Calculated properties

gaseous Ta(NtBu)F, name: (tert-butylimido)fluorotantalum by r²SCAN-D4//ωB97X-D3(BJ) → electronic energy of the triplet state with respect to the singlet state 0.18 eV
Al replacing Ni at the Σ5 (210) symmetric tilt boundary about [001] in fluorite-structured NiSi2, areal solute density 1/1.30 nm⁻² by r²SCAN (remark: not checked against measurements) → solute segregation energy to the energetically preferred site from a substitutional site in bulk NiSi2 (negative if bound) -1.96 eV
C [Fd-3m], interstitial C next to interstitial H, in its lowest form at each charge by DD-r²SCAN → Ω_rel at q = 0 12.7 Å^3, lowest (most negative or least positive) strain derivative of the formation energy among defect orientations, (001) biaxial tension, q = 0 -843 meV/%, biaxial strain coefficient of the defect formation energy ((001) plane, tensile positive), highest value over all orientations, charge state 0 -304 meV/%, minimum ∂E_form/∂ε over orientations, uniaxial tension along [110] with lateral relaxation, charge state 0 -438 meV/%, dE_f/dε for uniaxial stress ∥ [110] (ε > 0 in tension, q = 0, max. over orientations) -149 meV/%
gallium-doped wurtzite Al0.67Sc0.33N (8.33% of cation sites), (0001) film, -1% epitaxial strain, one Al28Sc16Ga4N48 SQS supercell, single-domain state by LDA (remark: not checked against measurements) → C11 314 GPa, C12 164 GPa, C13 142 GPa, C33 220 GPa, C44 90 GPa
gas-phase reaction Y(mmp)3 → Y(mmp)2 + mmp, mmp: 1-methoxy-2-methyl-2-propoxo by a collision-limit estimate on ωB97M-V//PBE0-D3(BJ) (remark: not checked against measurements; the functionals disagree widely) → upper bound on log10(k∞/s⁻¹) at 200 °C -40.5, upper bound on log10(k∞/s⁻¹) at 300 °C -29.7, upper bound on log10(k∞/s⁻¹) at 400 °C -22.2
fluorite-type scandium dihydride by optB88-vdW//rev-vdW-DF2 (remark: not checked against measurements) → enthalpy of formation at 298 K from solid Sc and H2 gas at 1 bar (harmonic approximation) -0.725 eV atom⁻¹
gas-phase reaction TiCp(OMe)3 + H2 → TiCpH(OMe)2 + MeOH by CCSD(T)//PBE0-D3(BJ) (remark: not checked against measurements) → enthalpy of activation, ΔH‡, at T = 298 K for a single step, with separated reactants as the zero of enthalpy 146.9 kJ/mol
Ag on Zr's site in amorphous Cu50Zr50, mean over sites by r²SCAN (remark: a learned potential made the glass) → atoms-in-molecules (AIM) charge on Ag -0.66 e, Bader volume of Ag 20.5 Å^3, magnetic moment of Ag 0.0 Bohr magnetons, d_NN of Ag 2.69 angstrom
gas-phase reaction Ir(acac)3 → Ir(acac)2(CH3) + CH3C(O)CHCO, acac: acetylacetonate by RPBE//PBE0-D3(BJ) (remark: the same calculation in ωB97M-V missed its lab check on main-group barriers; a bond opens before this saddle, over an unknown barrier) → enthalpy of activation at 298 K for a single step 329.5 kJ/mol
gallium-doped wurtzite Al0.75Sc0.25N (50% of cation sites), σ = 0, Ga24Sc12Al12N48 SQS (one configuration), homogeneous P reversal, wurtzite → h-BN-like → inverted wurtzite by r²SCAN (remark: not checked against measurements) → ferroelectric switching barrier 246.5 meV per formula unit, relative energy of the reversed state (initial state = 0, dopants not redistributed) 3.4 meV per formula unit
tetragonal (P42/nmc) Hf0.5Zr0.5O2 with Ba on 3.12% of the cation sites and compensating vacancies on 1.56% of the O sites, clamped to the polar phase's (001) plane at -2% biaxial strain, in its own lowest orientation, one quasi-random Zr16Hf15BaO63 cell by HSE06 on r²SCAN+rVV10 geometries (remark: not checked against measurements; the tetragonal cell is distorted, and is tetragonal only on average) → calculated VBM–CBM gap (counting any defect levels) 5.45 eV
gas-phase abstraction Ru(cymene)(chd) + H → Ru(cyclo[C(CH(CH2)(CH3))CHCHC(CH3)CHCH])(chd) + H2, chd: 1,3-cyclohexadiene, cymene: p-cymene by PBE0-D3(BJ)//ωB97X-D3(BJ) (remark: the same calculation in ωB97M-V missed its lab check on transition metals' reaction enthalpies) → Δ_rH(298 K) -7.0 kJ/mol
RhCl(PF3)2* → RhCl(PF3)* + PF3* on CH3/Rh(111) (CH3 precoverage = 6.4 nm⁻²), supercell area of 1.57 nm² by rev-vdW-DF2 (remark: this method missed its lab check on clean surfaces' barriers; the barrier may be too high, as the path starts above the reactants' lowest state) → transition-state energy relative to the adsorbed reactant 0.84 eV, apparent activation barrier, referenced to the gas-phase reactant -1.97 eV, transition-state destabilisation relative to the clean surface, both energies referenced to the gas (positive = less stable) 1.23 eV
clean Si(100)-p(2×2) with buckled dimers, GeH4 adsorbed, surface cell area 1.18 nm² by r²SCAN+rVV10 → adsorption-induced change in cell dipole moment, positive with the positive end outward 0.32 e Å, ΔE_ZPE of adsorption 0.02 eV, harmonic-limit adsorption entropy at 250 °C, 1 bar -126 J/(mol K)
K4Au7Ge2 [R-3m], r2SCAN structure by PBEsol + Boltzmann transport with a constant mean free path (remark: the same calculation in r2SCAN missed its lab check) → weak-field ordinary Hall coefficient at 295 K with the magnetic field along the a axis -4.07 ×10⁻¹⁰ m³/C, low-field ordinary R_H (295 K, H ∥ c) -21.4 ×10⁻¹⁰ m³/C, ordinary R_H at 295 K (low-field limit, directional average, negative if electron-like) -9.84 ×10⁻¹⁰ m³/C
Ge(100)-(2×1) with SH-Ge-Ge-H dimers, all oriented the same way along the row, reaction S-H* + HfCl4 → S-HfCl3* + HCl (first ligand exchange), 1.28 nm² supercell by rev-vdW-DF2//r²SCAN+rVV10 (remark: not checked against measurements) → E_ads of the unreacted molecule (negative = bound) -0.76 eV, reaction energy with both reactants and products at infinite separation 0.18 eV, best-site reaction energy including product desorption, from separated reactants to separated products (best of the sites found) 0.15 eV, reaction energy excluding product desorption (separated reactants to adsorbed products) -0.01 eV, E_des of the gaseous product 0.19 eV
titanium disilicide [No. 70], 0.2 at.% Si-rich, lattice parameters ordered a < b < c by r²SCAN + dilute-defect thermodynamics (remark: this method missed its lab check on diffusion in compounds; a lower path may exist) → effective activation energy for divacancy-mediated diffusion along the b axis at 300 °C (formation + migration) 5.05 eV
gaseous HfBr, name: hafnium monobromide by r²SCAN-D4//ωB97X-D3(BJ) (remark: not checked against measurements; includes a large, rough spin-orbit shift) → VIE 6.86 eV, adiabatic ionization energy (AIE) 6.75 eV
zinc-blende SiC (3C, F-43m) with 3.7% Sn substitution on the Si sublattice (1.8×10²¹ dopants/cm³), periodically repeated neutral dopants, lattice constants fixed at the undoped r2SCAN values, no SOC by LAK on r²SCAN geometries (remark: not checked against measurements) → E_V(doped) − E_V(undoped) with the host cores aligned 0.074 eV, remaining spectral weight at the top of the valence band 86 %, Sn contribution to the valence band maximum 6.3 %, CBM shift upon doping, with host-core alignment 0.003 eV, retained spectral weight at the conduction band minimum (CBM) 98 %, Sn contribution to the conduction band minimum 4.9 %
pair of neutral Cs and Tl atoms in vacuum, lowest potential curve found, separated-atom asymptote set to zero by scalar-relativistic Hartree-Fock (remark: not checked against measurements) → interaction energy at a separation of 0.9 Å 614.7 eV, interaction energy at a separation of 1 Å 392.7 eV, interaction energy at a separation of 1.1 Å 254.7 eV
4H-SiC [P63mc], interstitial Ta, 4H polytype, charge +1, atom: C with 3 Si at 1.81 to 1.90 Å and 1 Ta at 2.12 Å, 2.1 Å from the defect by PBEsol ΔSCF on r²SCAN geometries (remark: such values missed their lab check) → C 1s BE shift referenced to the same crystallographic site in the pristine host 0.06 eV, C 1s core-level binding energy shift relative to the average over C sites in the perfect crystal 0.03 eV
slab of GaN(10-10) with one OH adsorbed at each top-layer Ga site and one H at each top-layer N site, etch step *NH + HF(g) → F (on 1 H) + *NH-H (HF splitting its H-F bond), cell area 0.99 nm² by r²SCAN+rVV10 (remark: the path only exchanges a proton, and ends with the molecule whole) → N-H distance at the transition state (a bond that the reaction forms) 2.21 Å, scissile F–H bond length in the transition structure 0.95 angstrom, TS imaginary frequency (lower bound) 397 cm-1
zinc blende Al0.83Sc0.17N with In on 4.17% of the cation sites, stress-free, one quasi-random Al38Sc8In2N48 cell by r²SCAN+rVV10 → mean q_B(Al) 2.49 e, mean q_B(Sc) 1.87 e, mean q_B(In) 1.49 e, mean q_B(N) -2.34 e
the reaction OH* → H* + O* on Cu(111) by rev-vdW-DF2 (remark: not checked against measurements) → reaction energy E_rxn, non-interacting separate adsorbates 0.57 eV
InGaZnO4 quenched into the amorphous state at 270 K ps⁻¹, O atom (of a hydroxyl; neighbours In at 2.12 Å (which has 5 O), Zn at 2.17 Å (5 O), In at 2.37 Å (6 O); H at 0.973 Å; 0.97 Å from the defect) at interstitial H (charge +1; as a hydroxyl; nearest metals Ga at 2.6 Å, Zn at 2.7 Å, In at 2.7 Å, In at 3.0 Å and In at 3.0 Å) by LAK on r²SCAN geometries (remark: such values missed their lab check; a learned potential made the glass; includes a lasting rearrangement of the glass) → C_Q (e²qQ/h) of ¹⁷O -5.69 MHz, quadrupolar asymmetry parameter η_Q 0.49
gas-phase dissociative ionization e⁻ + SnH3(vinyl) → SnH3 + C2H3⁺ + 2 e⁻ by B2GP-PLYP-D3(BJ)//ωB97X-D3(BJ) (remark: not checked against measurements) → thermodynamic energy threshold E_thr at 0 K 11.82 eV
dissociative attachment process e + SiFCl3 → F + SiCl3⁻ in the gas phase by PBE0-D3(BJ)//ωB97X-D3(BJ) (remark: not checked against measurements) → thermodynamic energy threshold E_thr at 0 K 3.53 eV
Pca2₁ ZrO2, (101) film, -1% biaxial strain, single domain, axis 1 = long axis, axis 3 ∥ P (fluorite reference) by r²SCAN (remark: not checked against measurements) → d33,eff of a clamped film along the film normal -5.50 pm/V
chlorine replacing one host atom in the outermost plane of the tantalum (110) surface, Cl moves off-site on relaxation by r²SCAN+rVV10 on rescaled rev-vdW-DF2 geometries (remark: the same calculation in rev-vdW-DF2 missed its lab check on pure metals) → formation energy of substitutional Cl on the Ta site relative to HCl(g) − 1/2 H2(g) and Ta(s) -1.32 eV, segregation energy relative to the equivalent site 4.6 Å below the surface (negative if this site is favored) -3.73 eV
amorphous HfO2 with 6.7 F per nm², reaction Hf* + 4 F* + 2 CH4(g) → Hf vacancy + HfF2(CH3)2(g) + 2 HF(g) at a top Hf atom (originally bonded to 5 F and 1 O), 1.19 nm² cell by RPBE//r²SCAN+rVV10 (remark: r2SCAN+rVV10 missed its lab check on which materials etch; one patch of a glass that a learned potential made; the surface is metastable, as it has a lower form) → energy of the overall reaction per atom removed 6.07 eV
the gas-phase dissociative ionization e⁻ + Si(O)MeCl → SiMeCl⁺ + O + 2 e⁻ by ωB97M-V//ωB97X-D3(BJ) (remark: not checked against measurements) → thermodynamic energy threshold E_thr at 0 K 14.62 eV
reaction LaH2(NH2)(g) → LaH2(g) + NH2(g) by PBE0-D3(BJ)//ωB97X-D3(BJ) (remark: not checked against measurements) → BDE(0 K) 4.05 eV